First-principles data

- non-crystalline InGaZnO4, O atom (bonded to 1 In, 1 Ga and 2 Zn; 3.60 Å from the defect) at interstitial H (charge +1; as a hydroxyl; nearest metals In at 2.4 Å, Zn at 2.5 Å, Zn at 2.6 Å, In at 2.6 Å and Ga at 2.7 Å): r2SCAN (remark: not checked against measurements; a learned potential made the glass; without the cell's charged background, about 0.2 eV higher per unit of positive charge; with the core hole its sign may differ) initial-state ΔBE(O 1s) vs. the O mean in the defect-free film 0.51 eV, initial-state O 1s core-level binding energy shift relative to the same atom in the defect-free structure 0.15 eV